Q: What does ωB97X-D3(BJ) give for gaseous BMe(NEtMe)⁺ (singlet, cation of: (ethylmethylamido)(methyl)boron)?
A: The Hirshfeld atomic charge of B is 0.41 e, the Hirshfeld fragment charge of the CH3 ligand is 0.17 e and the Hirshfeld partial charge on the ethylmethylamino group is 0.41 e.

Q: What does ωB97X-D3(BJ) give for gaseous BCl⁻ (doublet, anion of: boron monochloride) (remark: more diffuse functions might bind the anion more; the ion is at best metastable)?
A: The Hirshfeld atomic charge of B is -0.65 e, the Hirshfeld atomic charge of Cl is -0.35 e, the B Hirshfeld spin population is 0.86 and the Cl Hirshfeld spin population is 0.14.